Calculated properties

Calculations on randomly placed Pt atoms on Ti sites in TiSi2 (Fddd) (11.9 per 100 lattice sites, or 36% of the Ti sites) with DFT (PBEsol) (remark: many defects may have changed form on relaxing; a cell changed shape, which a film might not allow) yield an RMS atomic displacement from lattice sites of 0.31 Å and a largest principal lattice strain in any cell vs. the perfect crystal at the same volume (±2 points) of 3.5 %.

With DFT (PBEsol), we obtain for randomly distributed substitutional Pt on Cu sites in copper (Cu) (Fm-3m) (2.9 defects per 100 lattice sites) an RMS atomic displacement from lattice sites of 0.03 Å and a largest principal lattice strain in any cell vs. the perfect crystal at the same volume (±2 points) of 1.6 %.